formula; symmetry; functional; formation energy referenced to the C2/m phases of Sr2Ni2As2N and Sr2Ni2Sb2N [meV/atom]
triclinic Sr2Ni2SbAsN; P1, No. 1; MACE-MPA-0 (machine-learned potential); 15.59